{"formula": "wurtzite Al0.75Sc0.25N with 8.33% Ca and 8.33% Hf on the cation sublattice", "case": "zero stress, single Al28Sc12Hf4Ca4N48 SQS, homogeneous polarization switching via the nonpolar h-BN-like phase", "xc": "r2SCAN+rVV10", "remark": "not checked against measurements", "ΔE_sw (switching barrier) [meV per formula unit]": 79.9, "total energy change on polarization reversal with the dopant configuration frozen [meV per formula unit]": 10.2, "P_sp (half the switching charge along c) [μC cm⁻²]": 101.7}